Calculated properties

## bixbyite In2O3, Ge_In defect, +1 charge state, on the S6 indium site
HSE06 results
on-site force constant of Ge (softest direction): 17.1 eV/Å²
on-site force constant of Ge (intermediate direction): 22.6 eV/Å²
on-site force constant of Ge (stiffest direction): 22.6 eV/Å²

## c-BP, Ge_P defect, net charge -1 e
PBEsol results
on-site force constant of Ge (in any direction): 19.8 eV/Å²

## β-Si3N4 (space group P63/m), Ge on Si's site, neutral
PBEsol results
on-site force constant of Ge (softest direction): 28.9 eV/Å²
on-site force constant of Ge (intermediate direction): 32.6 eV/Å²
on-site force constant of Ge (stiffest direction): 36.1 eV/Å²

## B1 MgO, Ge_Mg defect, uncharged
r2SCAN results
on-site force constant of Ge (in any direction): 10.9 eV/Å²